At the HSE06 + Boltzmann transport with a constant mean free path level, the lutetium copper silicide Lu$_3$Cu$_4$Si$_4$ (No. 71) (crystal structure from r²SCAN, cell edges a, b, c in order of increasing length) (remark: the same calculation in r2SCAN missed its lab check; a component's sign depends on the scattering that is assumed; so anisotropic that a polycrystal's value can lie far from the mean) shows a low-field Hall coefficient R$_0$ for H ∥ a at T = 295 K of 4.29 ×10⁻¹⁰ m³/C, a low-field Hall coefficient R$_0$ for H ∥ b at T = 295 K of 3.25 ×10⁻¹⁰ m³/C, a low-field ordinary Hall coefficient R$_H$ at 295 K for B ∥ c of 10.8 ×10⁻¹⁰ m³/C and a 295 K ordinary Hall coeff. (low field, avg. over directions, − for electrons, + for holes) of 6.12 ×10⁻¹⁰ m³/C.

According to scalar-relativistic MP2, a neutral Mg atom interacting with a neutral Ag atom in vacuum (lowest-energy electronic solution found, vs. two non-interacting atoms) (remark: not checked against measurements) has an interaction energy ΔE$_{int}$ at 1.8 Å of 2.377 eV, an interaction energy ΔE$_{int}$ at 2 Å of 0.385 eV, an interaction energy ΔE$_{int}$ at 2.2 Å of -0.487 eV and an interaction energy ΔE$_{int}$ at 2.4 Å of -0.786 eV.